Computed values

compound  symmetry  case  method  remark  ⁹¹Zr principal hyperfine coupling constant of smallest magnitude [MHz]  zirconium-91 principal hyperfine coupling (intermediate in magnitude) [MHz]  largest-magnitude principal value of the ⁹¹Zr hyperfine tensor [MHz]
monoclinic ZrO2  P21/c  Sc on Zr's site next to a vacancy of O, charge +2, spin 1/2, on the O site with 3 Zr at a mean 2.09 Å, about C1 symmetry, nucleus: Zr with 7 O at 2.03 to 2.27 Å, 2.22 Å from the atom with the most spin  HSE  the isotropic part is numerically unsure by about 3 MHz; the isotropic part lacks core polarization  5.81  6.85  7.54